## monoclinic zirconium dioxide (space group P2$_{1}$/c), substitutional gold impurity at the zirconium site (Au$_\text{Zr}$), overall spin moment 0 μB when the defect charge is +1, 1 μB when it is 0
HSE results
remark: one charge is never the lowest (negative U); one vibration describes it poorly; from an extrapolated curve; such values missed their lab check
Huang Rhys factor (charge +1, from the geometry of charge 0): 39

## α-quartz silica (space group P3$_{2}$21), complex formed by a substitutional magnesium impurity at the silicon site and lithium in an interstitial position (Mg$_\text{Si}$–Li$_\text{i}$), M$_{tot}$ = 1 μ_B at q = +2, M$_{tot}$ = 2 μ_B at q = +1, metastable state at q = +1
DD-r2SCAN results
remark: it has rearranged away from the named sites; the same atoms are lower as another defect; a lower electronic state was found; one vibration describes it poorly; such values missed their lab check
Huang Rhys factor (charge +2, from the geometry of charge +1): 21
effective phonon energy (charge +2, along the +2/+1 configuration coordinate): 68 meV
Huang Rhys factor (charge +1, from the geometry of charge +2): 340
effective phonon energy (charge +1, along the +2/+1 configuration coordinate): 16 meV
emission width at 0 K (electron capture at charge +2): 1.11 eV